Simulation summary

PBE predicts that MgVGa2 intermetallic (P-43m) has a cell parameter a of 6.573 Å.